pyrochlore Y2Hf2O7 (Fd-3m), In substituting for Hf, 1 in 8 by GGA-PBE → a-axis lattice constant 10.52 Å, doped-site bond distance d_avg, averaged over the 6 nearest neighbours 2.160 Å, change in average atomic volume 0.459 %
tolbachite (copper dichloride), two-dimensional (2D) nanosheet, 1L by rSCAN → valence band maximum below the vacuum level 7.15 eV
proustite (silver orthothioarsenite), point defect Sb_As, site fraction 1/4 by GGA-PBEsol → a-axis lattice constant 10.68 Å, c 8.802 Å, doped-site bond distance d_avg, averaged over the 3 nearest neighbours 2.491 Å, change in average atomic volume 1.253 %
CoPtSi2(100) (Pmn21), 6.8 Å thin film by PW91 (remark: doubtful: it includes the strain energy of another functional's geometry) → γ_surf 2.04 J/m^2
PbCdSeTe(11-20) (R3m), 8.5 Å thin film by HSEsol → computed VBM–CBM gap 1.46 eV
Al2AsSb (R3m), neutral point defect Sb_Al (next to 3 As and 1 Sb), 28-atom cell, chemical potentials of the pure elements by GGA-PBE → E_form 1.65 eV
hafnium titanate (I-4m2) by GGA-PBEsol → computed smallest valence-to-conduction band gap at the same k-point 2.509 eV
4H-zinc monosulfide (P63mc), point defect In_Zn (site 2 of 2), 6.25% In-doped by r2SCAN+D3(BJ) (remark: doubtful: the moment doesn't fit the electron count, so bands are partly filled on this k-mesh) → computed widest band gap in the vicinity of the Fermi level 2.028 eV, computed occupied-unoccupied gap 0.000 eV [experiment: undoped ZnS (4H, P63mc): band gap 3.85 eV]
W2C (Pbcn), (001) surface, 7.8 Å film by r2SCAN+SOC → density of states within about 0.2 eV of the Fermi energy 0.536 states/eV per atom
InAlPAs(010) (Pm), 10.2 Å thin film by PBE0@PBE → computed VBM–CBM gap 2.11 eV
elemental iron (Fm-3m) by GGA-PBE (remark: doubtful) → density of states within about 0.4 eV of the Fermi energy 1.751 states/eV per atom
CoB (Pnma), (100) surface, 10.2 Å film by GGA-PBEsol (remark: doubtful) → density of states within about 0.2 eV of the Fermi energy 0.573 states/eV per atom
Co3SeSi2S (R3m), neutral point defect Co_Si (8-fold site), cell size N_atoms = 28 by GGA-PBEsol → density of states within about 0.4 eV of the Fermi energy 0.621 states/eV per atom, spin polarization around the Fermi energy -4.00 %, net spin magnetization integrated over the cell 2.574 Bohr magnetons, largest local magnetic moment (spin contribution) 1.348 Bohr magnetons
SrCu2Sb2(100) (P4/nmm), 9.0 Å thin film by r2SCAN meta-GGA (remark: doubtful: it includes the strain energy of another functional's geometry) → γ_surf 0.63 J/m^2
Y2Sc6AlInN10 (P1) by r2SCAN+rVV10 → reciprocal of the direction-averaged inverse hole effective mass 0.549 m₀
HfSnO4 (P-421m), point defect Ge_Hf, site fraction 1/4 by r2SCAN meta-GGA → energy of substitution 6.21 eV